crystal & space group & case & method & surface energy γ [J/m2] \\
\hline
ZrTiAg & P4/nmm & (101) surface, 9.7 Å film & SevenNet-l3i5 (machine-learned potential) & 1.31 \\
La$_3$Pt$_3$P$_2$ & No. 63 & (0 0 1)-oriented surface, 7.7-Å-thick slab & PBEsol & 1.25 \\